Computed values

## ordered W$_{0.5}$Mo$_{0.5}$O$_3$, 2D slab, +1.5% uniaxial strain along a shortest lattice vector
HSE06 results
calculated smallest direct gap: 3.360 eV

## GaS in #187, on the lattice of GaSe
PBE+D3(BJ) results
calculated smallest direct gap: 0.847 eV
expt.: unstrained GaS (phase not stated): smallest direct gap = 3.05 eV (single crystal, 77 K)